indium gallium aluminum antimonide (InGaAl2Sb4) (P3m1), -1% biaxial strain parallel to (0001); PET-MAD-S 1.6 (machine-learned potential); lowest zone-center optical phonon frequency (negative if imaginary) 32.42 cm^-1
ordered Al0.75In0.25N (Pm-3m); PET-OMat-S (machine-learned potential); lowest zone-center optical phonon frequency (negative if imaginary) 168.1 cm^-1
Ti-Mo compound TiMo2 (P-3m1); MACE-MPA-0 (machine-learned potential); lowest zone-center optical phonon frequency (negative if imaginary) 190.4 cm^-1
cassiterite (SnO2), +1% biaxial strain parallel to (110); rigid-ion Morse (force field); lowest zone-center optical phonon frequency (negative if imaginary) 169.6 cm^-1
titanium tantalum carbide (TiTaC2) (P4/mmm), uniaxially strained by +2% along [100], zero transverse strain; MACE-MPA-0 (machine-learned potential); lowest zone-center optical phonon frequency (negative if imaginary) 181.7 cm^-1
indium telluride (InTe) (R3m); PBE+D3(BJ); lowest zone-center optical phonon frequency (negative if imaginary) 32.45 cm^-1
wurtzite GaN (P6_3mc), +1% biaxial (0001) strain at constant perpendicular cell length; GGA-PBEsol; lowest zone-center optical phonon frequency (negative if imaginary) 139.5 cm^-1; relative permittivity εr (electronic contribution, averaged over directions) 5.963; orientationally averaged refractive index in the long-wavelength limit 2.442; vs experiment: unstrained GaN (hexagonal, P63mc): electronic permittivity = 5.35 (298 K), refractive index = 2.33 (at 1240 nm, at 1 eV)
niobium tungsten telluride (NbWTe4), 2D sheet, -1.5% in-plane biaxial strain; PET-OMAD-S (machine-learned potential); lowest zone-center optical phonon frequency (negative if imaginary) 67.73 cm^-1
Ti-Ta compound TiTa (Cmmm), +1% biaxial strain parallel to (001); EAM (force field); lowest zone-center optical phonon frequency (negative if imaginary) 74.11 cm^-1
wurtzite InN (P63mc), +2% biaxial strain in the (0001) plane; GGA-PBEsol; lowest zone-center optical phonon frequency (negative if imaginary) 88.07 cm^-1
CdZnSe2 (P3m1), at 6 GPa; GGA-PBEsol; lowest zone-center optical phonon frequency (negative if imaginary) 26.25 cm^-1
BVO4 (Cmmm); GGA-PBEsol; lowest zone-center optical phonon frequency (negative if imaginary) -477.9 cm^-1
molybdenum selenide (MoSe2), 2D sheet; SCAN; lowest zone-center optical phonon frequency (negative if imaginary) 169.7 cm^-1
LuIn3 (Pm-3m), on the lattice of LaIn3; r²SCAN; lowest zone-center optical phonon frequency (negative if imaginary) 66.57 cm^-1
lead selenide (PbSe), 2D sheet, +0.5% in-plane uniaxial strain perpendicular to the shortest lattice vector; PET-OMat-S (machine-learned potential); lowest zone-center optical phonon frequency (negative if imaginary) 25.19 cm^-1
lanthanum fluoride (LaF3) (Pnma), ε_[100] = -1%, uniaxial; GGA-PBE; lowest zone-center optical phonon frequency (negative if imaginary) 77.87 cm^-1
Ta2SiGe (Pmmm); LDA; lowest zone-center optical phonon frequency (negative if imaginary) -91.64 cm^-1
niobium phosphide (NbP) (I4_1md), at a pressure of 4 GPa; GGA-PBE; lowest zone-center optical phonon frequency (negative if imaginary) 183.2 cm^-1
marcasite FeTe2 (Pnnm); PET-OMat-S (machine-learned potential); lowest zone-center optical phonon frequency (negative if imaginary) 106.0 cm^-1
ordered InSe0.5S0.5 (P6_3mc), at a pressure of 4 GPa; PBEsol+D3; lowest zone-center optical phonon frequency (negative if imaginary) 29.06 cm^-1
ordered Zr0.5Ti0.5O2 (C2/m), +1.5% biaxial strain parallel to (010); GGA-PBEsol; lowest zone-center optical phonon frequency (negative if imaginary) 106.6 cm^-1
Zn4CBr4 (I4/mmm); PET-OMat-S (machine-learned potential); lowest zone-center optical phonon frequency (negative if imaginary) -111.0 cm^-1
ordered CdS0.5Se0.5 (R3m); Stillinger-Weber (force field); lowest zone-center optical phonon frequency (negative if imaginary) 84.74 cm^-1
lutetium calcium sulfide (Lu2CaS4) (Fd-3m); MACE-MPA-0 (machine-learned potential); lowest zone-center optical phonon frequency (negative if imaginary) 47.22 cm^-1
CuAu-ordered Al0.5Ga0.5N, +1% biaxial strain parallel to (001); PET-MAD-S 1.6+D3(BJ) (machine-learned potential); lowest zone-center optical phonon frequency (negative if imaginary) 266.8 cm^-1
Ir-Al compound IrAl2 (I4/mmm); MACE-MPA-0 (machine-learned potential); lowest zone-center optical phonon frequency (negative if imaginary) 185.2 cm^-1
gallium aluminum nitride (Ga2AlN3) (P6_3mc), sheared by +3.38% between the [0001] and [11-20] axes; GGA-PBEsol; lowest zone-center optical phonon frequency (negative if imaginary) 79.24 cm^-1; relative permittivity εr (electronic contribution, averaged over directions) 5.356; orientationally averaged refractive index in the long-wavelength limit 2.314
hexagonal diamond Si, +0.5% biaxial strain parallel to (10-10); GGA-PBE; lowest zone-center optical phonon frequency (negative if imaginary) 104.1 cm^-1
CdZnSeTe (Pmm2); Stillinger-Weber (force field); lowest zone-center optical phonon frequency (negative if imaginary) 97.14 cm^-1
aluminum indium gallium oxide (AlIn2GaO6) (R3); GGA-PBE; lowest zone-center optical phonon frequency (negative if imaginary) 132.0 cm^-1
wurtzite InAs (P63mc), +2% uniaxial strain along [1-100], other dimensions held; PET-OMAD-S (machine-learned potential); lowest zone-center optical phonon frequency (negative if imaginary) 39.74 cm^-1
tantalum vanadium oxide (Ta3VO10) (Amm2); PET-MAD-S 1.6 (machine-learned potential); lowest zone-center optical phonon frequency (negative if imaginary) -101.8 cm^-1